Simulation summary

According to DFT (PBE), the (11-20) B3P2Sb surface [P3m1, trigonal] (6.8-Å-thick slab) has a computed band gap E_g of 0.26 eV. According to PBE0, Mg6Al3BS12 [Pm] (remark: doubtful: it includes the strain energy of another functional's geometry) has an energy relative to the composition-weighted average of Mg3B2S6 and Mg3Al2S6 in their Pnnm forms of 3.016 meV per atom. According to DFT (PBE), a neutral missing tellurium atom (v_Te) (next to 3 Sb and 3 Sn) in a sheet of SnBiSbTe4 (simulation box of 28 atoms) has an ionisation energy of 4.32 eV. At the DFT-LDA level, the (10-10) ZrTaC2 surface [R-3m, rhombohedral] (5.6-Å-thick slab) shows a work function Φ of 4.36 eV. According to r2SCAN meta-GGA, the (0001) ordered W0.25Mo0.75 surface [R-3m, rhombohedral] (4.6-Å-thick slab) (remark: doubtful: it includes the strain energy of another functional's geometry) has a surface energy σ of 3.29 J/m2. According to DFT (PBEsol), LiYAlSi2 [Imm2, orthorhombic] has a DOS within ~0.2 eV of E_F of 0.473 states/eV per atom. According to PET-OMat-S (machine-learned potential), a neutral missing iodine atom (v_I) in Hg2AsI [R3m, rhombohedral] (28-atom supercell, elemental reference states) has a defect formation energy of 1.58 eV. According to HSEsol, a neutral missing arsenic atom (v_As) in ordered AlSb0.5As0.5 [P-4m2, tetragonal] (simulation box of 32 atoms) (remark: doubtful) has a total spin moment per cell of 0.000 μ_B and a largest single-site spin moment (m_max) of 0.000 μ_B.